At the r²SCAN+rVV10 level, orthorhombic Ba4BiS2 (space group #63) shows a volumetric mass density of 5.02 g/cm³, a formation energy ΔEcp relative to the most competing phases of 53 meV per atom, an E_coh per atom of 4.30 eV/atom and a DOS(EF) of 0.09 per eV per atom.
According to r²SCAN, pyrochlore Lu2Ru2O7 has a volumetric mass density of 8.69 g/cm³, a formation energy ΔEcp relative to the most competing phases of -16 meV per atom and an E_coh per atom of 6.16 eV/atom.